Computed values

Crystal & Case & Functional & Remark & Result \\
\hline
Y diffusion along the Σ11 (113)[1-10] symmetric tilt grain boundary in fcc Rh & - & PBEsol & the same calculation in r2SCAN missed its lab check & migration energy of the substitutional yttrium–rhodium vacancy complex along [1-10] 2.71 eV; migration energy of the substitutional yttrium–rhodium vacancy complex along [33-2] 3.31 eV \\
Y diffusion along the coincidence interface of Rh(111) with Ti-terminated TiN(111) & matched at 16:13 surface cells, rotated by 13.9°, TiN strained by -0.4% and -0.4% & PBEsol & the same calculation in r2SCAN missed its lab check; an idealized interface & migration energy of the substitutional yttrium–rhodium vacancy complex along [-101] 2.13 eV; migration energy of the substitutional yttrium–rhodium vacancy complex along [1-21] 2.13 eV \\